Calculated properties

formula; system; functional; remark; result
gaseous CoCl2(AsH3); name: (arsine)dichlorocobalt; CCSD(T)//ωB97X-D3(BJ); "not checked against measurements; a ground state's spin is unsure"; adiabatic ionization energy 9.14 eV
gaseous Re(NMe2); name: (dimethylamido)rhenium; PBE0-D3(BJ)//ωB97X-D3(BJ); "not checked against measurements; a ground state's spin is unsure"; adiabatic ionization energy 6.53 eV
gaseous CF; name: carbon monofluoride; B2GP-PLYP-D3(BJ)//ωB97X-D3(BJ); -; "adiabatic ionization energy 9.23 eV; adiabatic electron affinity 0.45 eV"
gaseous Ta(NEt2); name: (diethylamido)tantalum; B2GP-PLYP-D3(BJ)//ωB97X-D3(BJ); "not checked against measurements; spin-contaminated; a ground state's spin is unsure"; adiabatic ionization energy (the cation is rearranged) 6.27 eV
gaseous GeF4; name: germanium tetrafluoride; r2SCAN-D4//ωB97X-D3(BJ); not checked against measurements; "adiabatic ionization energy 14.30 eV; vertical electron affinity 0.25 eV; adiabatic electron affinity 1.56 eV; anion vertical detachment energy 3.61 eV"
gaseous InCl2(NEtMe); name: dichloro(ethylmethylamido)indium; B2GP-PLYP-D3(BJ)//ωB97X-D3(BJ); "not checked against measurements; the ion is at best metastable"; adiabatic ionization energy 7.97 eV
gaseous TiCl3(OEt); name: trichloro(ethoxo)titanium; B2GP-PLYP-D3(BJ)//ωB97X-D3(BJ); "not checked against measurements; the ion is at best metastable"; adiabatic ionization energy 10.46 eV
gaseous GeBrI3; name: bromotriiodogermane; B2GP-PLYP-D3(BJ)//ωB97X-D3(BJ); not checked against measurements; "adiabatic ionization energy (the cation is rearranged) 9.17 eV; adiabatic electron affinity 2.53 eV"
gaseous GaMeF2; name: difluoro(methyl)gallium; B2GP-PLYP-D3(BJ)//ωB97X-D3(BJ); not checked against measurements; "adiabatic ionization energy 11.06 eV; adiabatic electron affinity 0.80 eV; anion vertical detachment energy 1.93 eV"
gaseous CrO2Me2; name: dimethyldioxochromium; ωB97M-V//ωB97X-D3(BJ); "not checked against measurements; unsure, as CCSD(T) disagrees; the double hybrid and the other functionals disagree"; "adiabatic ionization energy (the cation is rearranged) 8.04 eV; anion vertical detachment energy 3.16 eV"
gaseous SeCl(OiPr); name: chloro(isopropoxo)selenium; CCSD(T)//ωB97X-D3(BJ); "not checked against measurements; the ion is at best metastable"; adiabatic ionization energy 8.49 eV
gaseous S(NEt2); name: (diethylamido)sulfur; ωB97M-V//ωB97X-D3(BJ); not checked against measurements; adiabatic ionization energy 7.43 eV
gaseous HOCO; name: hydroxyformyl radical; r2SCAN-D4//ωB97X-D3(BJ); -; adiabatic ionization energy 8.12 eV
gaseous Ru(NH2)3; name: triamidoruthenium; PBE0-D3(BJ)//ωB97X-D3(BJ); "not checked against measurements; a ground state's spin is unsure"; adiabatic ionization energy 7.56 eV
gaseous Rh(NH2)2; name: diamidorhodium; PBE0-D3(BJ)//ωB97X-D3(BJ); "not checked against measurements; a ground state's spin is unsure"; "adiabatic ionization energy 7.62 eV; adiabatic electron affinity 1.15 eV; anion vertical detachment energy 1.42 eV"
gaseous CH3CHNHCH(CH3)2; -; ωB97M-V//ωB97X-D3(BJ); not checked against measurements; adiabatic ionization energy 5.10 eV